We ran r2SCAN meta-GGA on B$_2$NP in P3m1 and found that its hole mass (harmonic mean over directions) is 0.313 m_e.

We ran DFT (PBEsol) on AuZnAs in F$\bar{4}$3m (remark: doubtful: the cell is unstable against strain in DFT) and found that its elastic constant C11 is 73.99 GPa, its elastic constant C12 is 99.15 GPa and its elastic constant C44 is -49.00 GPa.

When antifluorite Mg$_2$Si is calculated with HSE06 hybrid DFT, the calculated band gap is 0.59 eV. Experiment gives it a band gap of 0.77 eV (antifluorite, 0 K, indirect).

When delta-TiH$_2$ in Fm$\bar{3}$m (P = 1.5 GPa) is calculated with r2SCAN meta-GGA, the density of states within about 0.2 eV of the Fermi level is 0.549 states/eV per atom and the mean Fermi velocity is 1.981 10⁵ m/s.